First-principles data

Calculations on Mg2CrN3 (space group Cmc2_1, no. 36) with r²SCAN yield a mean vibrational frequency of 424 cm-1, a first-moment Debye temperature of 813 K, a largest phonon DOS gap of 43 cm-1, a zero-point vibrational energy of 78.8 meV per atom and a cV(298 K) of 0.739 J/(g K).
With r²SCAN, we obtain for Li2O2 (space group P-6m2, no. 187) a lithium phonon band centre of 405 cm-1 and an oxygen phonon band centre of 397 cm-1.
With r²SCAN+U+rVV10, we obtain for Fe3(PO4)2·8H2O (space group C2/m) an iron phonon band centre of 204 cm-1, a hydrogen phonon band centre of 1698 cm-1, a phosphorus phonon band centre of 634 cm-1 and an oxygen phonon band centre of 455 cm-1.
Calculations on cotunnite (PbCl2) (space group Pnma) with r²SCAN+rVV10 yield a lead phonon band centre of 58 cm-1 and a chlorine phonon band centre of 147 cm-1.